Calculated properties

| Compound | System | Theory | Remark | Result |
|---|---|---|---|---|
| amorphous HfO2 with 6.7 OH per nm² | inhibitor layer of dichlorodimethylsilane (bound by SiMe2Cl2 + H* → SiC2H6Cl* + HCl), 1.19 nm² cell, 0.8 molecules per nm² | r²SCAN+rVV10 | one patch of a glass that a learned potential made | E$_{HOMO}$ − E$_{vac}$ of the slab -6.06 eV; E$_{CBM}$ − E$_{vac}$ of the slab -1.77 eV |
| wurtzite CoO(0001) with 5.7 bridging OH per nm² (a model of cobalt's native oxide), carrying the product of Mo(CO)6 → Mo(CO)5* + CO | reaction Mo(CO)5* + H2 → Mo(CO)4(H2)* + CO, 1.40 nm² surface unit cell, gas-phase pressure of 10 Pa | transition-state theory on rev-vdW-DF2//r²SCAN+rVV10 | not checked against measurements; this method nearly closes the oxide's gap | Arrhenius activation energy of the gaseous product's desorption step, 250 °C 0.83 eV; base-10 logarithm of the product desorption rate constant in s⁻¹ at 250 °C 8.2 |
| clean platinum (111) surface | reaction Hf(NMe2)4 → Hf(NMe2)3* + NMe2* (Hf(NMe2)4 = tetrakis(dimethylamido)hafnium) at a full inhibitor layer of acetic acid (bound by AcOH → C2H3O2* + ½ H2; 7.2 per nm²), 1.67 nm² surface unit cell, gas-phase pressure of 10 Pa | transition-state theory on optB88-vdW//r²SCAN+rVV10 | not checked against measurements; a surface atom is drawn up, over an unknown barrier; from a constrained structure, not a true saddle; the final products' energy is unknown; the inhibitors move aside, over an unknown barrier; with estimated vibrations | log10 of the net rate per site in s⁻¹ at 150 °C, for this reaction in the absence of competing ones -26.4; log10 of the net rate per site in s⁻¹ at 250 °C, for this reaction in the absence of competing ones -22.7; log10 of the net rate per site in s⁻¹ at 350 °C, for this reaction in the absence of competing ones -20.3 |
| clean tungsten (110) surface | MoCl5 adsorbed on a full inhibitor layer of phenylphosphonic acid (bound by PhPO3H2 → PC6H6O3* + ½ H2; 2.0 per nm²), A = 1.48 nm² per cell | rev-vdW-DF2//r²SCAN+rVV10 | not checked against measurements; the adsorbed precursor is ionized, so this holds only at about one per cell | E$_{ads}$ of the molecule (negative = bound) -2.24 eV |
| clean ruthenium (0001) surface | reaction HfCl4 → HfCl4* (between the inhibitors) at a full inhibitor layer of (dimethylamino)dimethyl(octyl)silane (bound by SiMe2(nOct)(NMe2) → SiC12H28N* + ½ H2; 1.9 per nm²), 1.57 nm² surface unit cell, gas-phase pressure of 10 Pa | transition-state theory on optB88-vdW//r²SCAN+rVV10 | not checked against measurements; from a constrained structure, not a true saddle; the inhibitors move aside, over an unknown barrier; the top may be a constrained point on the way into the layer; with estimated vibrations | log10 of the net rate per site in s⁻¹ at 150 °C, for this reaction in the absence of competing ones 4.2; log10 of the net rate per site in s⁻¹ at 250 °C, for this reaction in the absence of competing ones 4.1; log10 of the net rate per site in s⁻¹ at 350 °C, for this reaction in the absence of competing ones 2.6 |
| a-SiO$_2$ with a surface OH coverage of 4.1 per nm² | reaction O-H* + GaCl3 → O-GaCl2* + HCl at a full inhibitor layer of (dimethylamino)trimethylsilane (bound by SiMe3(NMe2) + H* → SiC3H9* + C2H7N; 2.8 per nm²), 1.45 nm² surface unit cell, gas-phase pressure of 10 Pa | transition-state theory on optB88-vdW//r²SCAN+rVV10 | not checked against measurements; includes a rearrangement of the surface; one patch of a glass that a learned potential made; the slab has a lower form; with estimated vibrations | log10 of the net rate per site in s⁻¹ at 150 °C, for this reaction in the absence of competing ones -2.4; log10 of the net rate per site in s⁻¹ at 250 °C, for this reaction in the absence of competing ones -2.2; log10 of the net rate per site in s⁻¹ at 350 °C, for this reaction in the absence of competing ones -2.0 |
| rutile SnO$_2$(110) with 4.7 nm⁻² terminal OH and 4.7 nm⁻² bridging OH | reaction O-H* + HfCp(NMe2)3 → O-Hf(NMe2)3* + CpH (with further changes of bonds; HfCp(NMe2)3 = (cyclopentadienyl)tris(dimethylamido)hafnium), A = 1.29 nm² per cell | r²SCAN+rVV10 | other bonds change too; sensitive to the slab's thickness | length of the new Hf-O bond in the product 2.13 Å |
| bare Mo(110) | reaction Ta(NtBu)(NMe2)3 → Ta(NtBu)(NMe2)2* + NMe2* (Ta(NtBu)(NMe2)3 = (tert-butylimido)tris(dimethylamido)tantalum) at a full inhibitor layer of (dimethylamino)trimethylsilane (bound by SiMe3(NMe2) → SiC5H14N* + ½ H2; 2.0 per nm²), 1.54 nm² cell | optB88-vdW//r²SCAN+rVV10 | not checked against measurements; from a constrained structure, not a true saddle; the inhibitors move aside, over an unknown barrier | energy of the transition state with respect to the separated reactants 1.11 eV; activation barrier from the adsorbed state 2.05 eV; shift of the transition-state energy by the inhibitor, inhibited less uninhibited surface, each at its best site 4.56 eV |
| clean (110)-oriented NiAl surface | reaction Ru(tmm)(CO)3 → C7H5O3Ru* + H* (by C-H scission; Ru(tmm)(CO)3 = tricarbonyl(trimethylenemethane)ruthenium), 0.92 nm² surface unit cell, gas-phase pressure of 10 Pa | transition-state theory on r²SCAN+rVV10 | this method missed its lab check on sticking probabilities; a higher saddle may lie on the way; assumes that the H is carried off; the adsorbed molecule has a nearly broken bond; with estimated vibrations | log10 of the net rate per site in s⁻¹ at 150 °C, for this reaction in the absence of competing ones 4.1; log10 of the net rate per site in s⁻¹ at 250 °C, for this reaction in the absence of competing ones 4.2; log10 of the net rate per site in s⁻¹ at 350 °C, for this reaction in the absence of competing ones 4.1; log10 of the net rate per site in s⁻¹ at 450 °C, for this reaction in the absence of competing ones 4.1 |
| bare NiSi(010), in the setting Pnma, whose b is the shortest axis | reaction Hf(NEtMe)4 → C12H31HfN4* + H* (by C-H scission; Hf(NEtMe)4 = tetrakis(ethylmethylamido)hafnium), 2.26 nm² cell | RPBE//r²SCAN+rVV10 | not checked against measurements; the slab has a lower form | reaction energy before product desorption, relative to the separated reactants 1.67 eV |
| Cu2O(100) with 5.6 bridging OH per nm² (a model of copper's native oxide), carrying the product of O-H* + MoO2(acac)2 → O-MoO2(acac)* + Hacac | reaction MoO2(acac)* + H2 → MoHO(OH)(acac)*, A = 1.43 nm² per cell | HSE06-D3(BJ)//r²SCAN+rVV10 | not checked against measurements; the precursor's own reaction is doubtful | activation barrier from the adsorbed state 1.46 eV; energy of the transition state with respect to the separated reactants 1.33 eV; reaction energy before product desorption, relative to the separated reactants 0.25 eV |
| amorphous MoO3 with 4.1 OH per nm² (a model of molybdenum's native oxide), carrying the product of O-H* + MoOF4 → O-MoOF3* + HF | reaction MoOF3* + H2 → MoHF3(OH)*, 1.46 nm² cell, gas at 10 Pa | transition-state theory on ωB97M-V//r²SCAN+rVV10 | not checked against measurements; from a constrained structure, not a true saddle; one patch of a glass that a learned potential made; the precursor's own reaction is doubtful; the product can fall back, so it assumes a further step that takes 1 s; with estimated vibrations | log10 of the net rate per site in s⁻¹ at 150 °C, for this reaction in the absence of competing ones -24.0; log10 of the net rate per site in s⁻¹ at 250 °C, for this reaction in the absence of competing ones -20.4; log10 of the net rate per site in s⁻¹ at 350 °C, for this reaction in the absence of competing ones -18.7; log10 of the net rate per site in s⁻¹ at 450 °C, for this reaction in the absence of competing ones -17.5 |
| silicon (100)-(2×1) surface in which every dimer carries one NH$_2$ group and one hydrogen atom (NH$_2$ always on the same side of the row) | tricarbonyl(trimethylenemethane)ruthenium adsorbed, A = 1.18 nm² per cell | transition-state theory on ωB97M-V//r²SCAN+rVV10 | not checked against measurements | log10[k$_{des}$,mol (s⁻¹)] at 150 °C 11.9; log10[k$_{des}$,mol (s⁻¹)] at 250 °C 12.9 |
| distorted bare cubic TaN(100) surface | tetrakis(dimethylamido)hafnium adsorbed, A = 1.54 nm² per cell | r²SCAN+rVV10 | not checked against measurements; a structure isn't fully relaxed; includes a rearrangement of the surface; the ideal slab's distortion is peculiar to this cell | E$_{ads}$ of the molecule (negative = bound) -4.35 eV |
| a-InGaZnO$_4$ with a surface OH coverage of 6.9 per nm² | reaction O-H* + HfCp(NMe2)3 → O-Hf(C5H5)(NMe2)2* + HNMe2 (HfCp(NMe2)3 = (cyclopentadienyl)tris(dimethylamido)hafnium), A = 1.16 nm² per cell | r²SCAN+rVV10 | one patch of a glass that a learned potential made; the slab has a lower form | H–N separation at the saddle point for the bond that forms 1.57 Å; Hf–O separation at the saddle point for the bond that forms 2.22 Å; d$_{TS}$(O–H) of the bond cleaved in the reaction 1.04 Å; TS imaginary frequency (lower bound) 34 cm⁻¹ |
| clean, unfunctionalized surface of amorphous Al$_2$O$_3$ | reaction Mo(PhEt)2 → Mo(PhEt)* + PhEt (Mo(PhEt)2 = bis(ethylbenzene)molybdenum), 1.11 nm² surface unit cell, gas-phase pressure of 10 Pa | transition-state theory on r²SCAN+rVV10 | this method missed its lab check on sticking probabilities; a lower path may exist; crowded by its periodic images; from a constrained structure, not a true saddle; includes a rearrangement of the surface; one patch of a glass that a learned potential made; with estimated vibrations | Arrhenius activation energy referenced to the adsorbed state at 250 °C 1.37 eV; log10(A / s⁻¹) for the reaction from the adsorbed state at 250 °C 11.1; log10(k/s⁻¹) from the adsorbed state at 250 °C -2.1 |